alpha-Zn3V2O8; HSE06; energy of formation: -2.02 eV/atom
intermetallic ZrTaPt [P4/nmm, No. 129]; HSE06; bulk modulus: 172 GPa